First-principles data

| Formula | System | Method | Remark | Hf 4f7/2 binding energy (referenced to the vacuum level of the adsorbate-free surface, calibrated to one measured line) [eV] |
|---|---|---|---|---|
| am-HfO<sub>2</sub> with a surface F concentration of 6.7 at./nm² | surface Hf atom (bonded to 3 O and 4 F, and to N of the adsorbate; 2.6 Å below the adsorbate-free surface's top heavy atom) beside intact adsorbed SiMe2(NMe2)2, coverage 0.84 per nm² | r2SCAN ΔSCF on r2SCAN+rVV10 geometries | its lab check passed, but had no case like this; one small patch, and a learned potential made the glass; the surface is metastable, as it has a lower form; its calibration, in a metal, may not carry over; less sure for a transition metal in a compound | 22.71 |